Ta_6 cluster on monolayer WSe2, most stable structure located, not reacted with the substrate / HSE06+D3(BJ)//r²SCAN+rVV10 (remark: the same calculation in r2SCAN+rVV10 missed its lab check; rests on an intact structure that is metastable against reacting with the surface) / Eb = [n E_adatom/slab − E_cluster/slab − (n − 1) E_slab]/n 3.33 eV / energy cost of dividing into two surface-bound clusters with 4 and 2 atoms 6.59 eV
a 2-atom Mo cluster on Si(100)-(2×1), with one Cl on each dimer atom, lowest form found, including any reaction with the surface / GGA-PBEsol (remark: the same calculation in r2SCAN+rVV10 missed its lab check; an atom lies within the surface; may include a change of the surface itself; includes the cost of raising sunken adatoms to the surface; it reacts with the surface, and a lower structure may well be missing) / Eb = [n E_adatom/slab − E_cluster/slab − (n − 1) E_slab]/n 0.56 eV
a 4-atom Mn cluster on monolayer h-BN, lowest form found, unreacted with the surface / rev-vdW-DF2 (remark: the same calculation in r2SCAN+rVV10 missed its lab check; the flat form may be barely stable, or a saddle; its magnetic state differs between methods) / Eb = [n E_adatom/slab − E_cluster/slab − (n − 1) E_slab]/n 0.95 eV / E_detach (one atom to an isolated adatom) 1.76 eV / E_bind per atom, free-atom reference (positive = stable) 1.11 eV / energy cost of dividing into two surface-bound clusters with 2 and 2 atoms 2.31 eV
tungsten cluster (n = 2) on a bare MgO(100) substrate, most stable structure located, not reacted with the substrate / HSE06+D3(BJ)//r²SCAN+rVV10 (remark: the same calculation in r2SCAN+rVV10 missed its lab check) / Eb = [n E_adatom/slab − E_cluster/slab − (n − 1) E_slab]/n 1.50 eV / E_detach (one atom to an isolated adatom) 3.00 eV / E_bind per atom, free-atom reference (positive = stable) 3.20 eV
Sn_4 adsorbed on F-covered α-cristobalite SiO2(101) (4.9 F/nm²), most stable structure located, not reacted with the substrate / HSE06+D3(BJ)//r²SCAN+rVV10 (remark: the same calculation in r2SCAN+rVV10 missed its lab check; the flat form isn't level) / Eb = [n E_adatom/slab − E_cluster/slab − (n − 1) E_slab]/n 2.05 eV / E_bind per atom, free-atom reference (positive = stable) 2.41 eV / energy cost of dividing into two surface-bound clusters with 2 and 2 atoms 3.77 eV
cluster of 6 Al atoms on Ta(110), most stable structure located, not reacted with the substrate / RPBE (remark: the same calculation in r2SCAN+rVV10 missed its lab check) / Eb = [n E_adatom/slab − E_cluster/slab − (n − 1) E_slab]/n 0.34 eV / E_detach (one atom to an isolated adatom) 0.43 eV / formation energy per atom with respect to bulk metal -0.48 eV / E_bind per atom, free-atom reference (positive = stable) 3.64 eV / energy cost of dividing into two surface-bound clusters with 4 and 2 atoms 0.52 eV / energy cost of dividing into two surface-bound clusters with 3 and 3 atoms 0.67 eV
W2 on θ-TaN(0001) terminated by a full NH layer in place of the next N, most stable structure located, not reacted with the substrate / RPBE (remark: the same calculation in r2SCAN+rVV10 missed its lab check; rests on an intact structure that is metastable against reacting with the surface; an idealized termination) / Eb = [n E_adatom/slab − E_cluster/slab − (n − 1) E_slab]/n 0.25 eV / E_detach (one atom to an isolated adatom) 0.51 eV / formation energy per atom with respect to bulk metal 3.83 eV / E_bind per atom, free-atom reference (positive = stable) 3.83 eV
cluster of 3 Al atoms on Pt(111), most stable structure located, not reacted with the substrate / RPBE (remark: the same calculation in r2SCAN+rVV10 missed its lab check) / Eb = [n E_adatom/slab − E_cluster/slab − (n − 1) E_slab]/n -0.07 eV / E_detach (one atom to an isolated adatom) -0.10 eV / formation energy per atom with respect to bulk metal -1.20 eV / E_bind per atom, free-atom reference (positive = stable) 4.35 eV
a 2-atom Au cluster on Ru(0001), lowest form found, unreacted with the surface / RPBE (remark: the same calculation in r2SCAN+rVV10 missed its lab check) / Eb = [n E_adatom/slab − E_cluster/slab − (n − 1) E_slab]/n -0.01 eV / E_detach (one atom to an isolated adatom) -0.01 eV / formation energy per atom with respect to bulk metal -0.29 eV / E_bind per atom, free-atom reference (positive = stable) 2.74 eV
Ta4 cluster adsorbed on the bare TiN(111) surface with Ti termination, most stable structure located, not reacted with the substrate / GGA-PBEsol (remark: the same calculation in r2SCAN+rVV10 missed its lab check; includes a change of the slab's own moment; the slab's magnetism may be an artefact) / Eb = [n E_adatom/slab − E_cluster/slab − (n − 1) E_slab]/n 1.20 eV / E_detach (one atom to an isolated adatom) 1.63 eV / formation energy per atom with respect to bulk metal 1.11 eV / E_bind per atom, free-atom reference (positive = stable) 7.83 eV / energy cost of dividing into two surface-bound clusters with 2 and 2 atoms 1.44 eV
Ir_2/Si0.5Ge0.5(100)-(2×1) with each surface dimer atom capped by one H, most stable structure found, including reactions with the surface / rev-vdW-DF2 (remark: the same calculation in r2SCAN+rVV10 missed its lab check; it reacts with the surface, and a lower structure may well be missing) / Eb = [n E_adatom/slab − E_cluster/slab − (n − 1) E_slab]/n 0.89 eV / formation energy per atom with respect to bulk metal 1.02 eV / E_bind per atom, free-atom reference (positive = stable) 6.69 eV
tungsten cluster (n = 2) on a bare TiC(100) substrate, most stable structure located, not reacted with the substrate / r²SCAN+rVV10 (remark: this method missed its lab check) / Eb = [n E_adatom/slab − E_cluster/slab − (n − 1) E_slab]/n 0.13 eV / E_detach (one atom to an isolated adatom) 0.26 eV / formation energy per atom with respect to bulk metal 3.20 eV / E_bind per atom, free-atom reference (positive = stable) 5.15 eV
cobalt cluster (n = 4) on a bare GaN(10-10) substrate, most stable structure located, not reacted with the substrate / HSE06+D3(BJ)//r²SCAN+rVV10 (remark: the same calculation in r2SCAN+rVV10 missed its lab check; the program warned about an electronic state; the flat form isn't level) / Eb = [n E_adatom/slab − E_cluster/slab − (n − 1) E_slab]/n 0.33 eV / E_bind per atom, free-atom reference (positive = stable) 2.71 eV / energy cost of dividing into two surface-bound clusters with 2 and 2 atoms 1.23 eV
Cu_3/α-Al2O3(0001) (fluorinated surface, 15.3 bridging F nm⁻²), most stable structure located, not reacted with the substrate / GGA-PBEsol (remark: the same calculation in r2SCAN+rVV10 missed its lab check) / Eb = [n E_adatom/slab − E_cluster/slab − (n − 1) E_slab]/n 1.44 eV / E_detach (one atom to an isolated adatom) 1.76 eV / formation energy per atom with respect to bulk metal 2.62 eV / E_bind per atom, free-atom reference (positive = stable) 1.46 eV
4-atom rhodium nucleus on the graphene surface, most stable structure located, not reacted with the substrate / rev-vdW-DF2 (remark: the same calculation in r2SCAN+rVV10 missed its lab check) / Eb = [n E_adatom/slab − E_cluster/slab − (n − 1) E_slab]/n 1.39 eV / E_detach (one atom to an isolated adatom) 2.46 eV / formation energy per atom with respect to bulk metal 2.83 eV / E_bind per atom, free-atom reference (positive = stable) 3.28 eV / energy cost of dividing into two surface-bound clusters with 2 and 2 atoms 3.03 eV
supported Cu_4 cluster on bare β-phase Si3N4(0001), most stable structure located, not reacted with the substrate / GGA-PBEsol (remark: the same calculation in r2SCAN+rVV10 missed its lab check; the surface is metastable, as it has a lower form) / Eb = [n E_adatom/slab − E_cluster/slab − (n − 1) E_slab]/n 0.20 eV / E_detach (one atom to an isolated adatom) 0.54 eV / formation energy per atom with respect to bulk metal 0.27 eV / E_bind per atom, free-atom reference (positive = stable) 3.81 eV / energy cost of dividing into two surface-bound clusters with 2 and 2 atoms 0.36 eV